According to r2SCAN, an O atom (bonded to 1 Ga and 2 Zn; 2.94 Å from the defect) at interstitial H (charge +1; as a hydroxyl; nearest metals Zn at 2.5 Å, In at 2.6 Å, Zn at 2.6 Å, Ga at 2.7 Å and Zn at 2.9 Å) in a-InGaZnO<sub>4</sub> at a low density of 5.53 g/cm³ (remark: such values missed their lab check; a learned potential made the glass; the structure isn't a minimum in HSE06; includes a lasting rearrangement of the glass) has a ¹⁷O quadrupolar coupling constant C_Q of 5.31 MHz and an electric-field-gradient (EFG) asymmetry η of 0.49.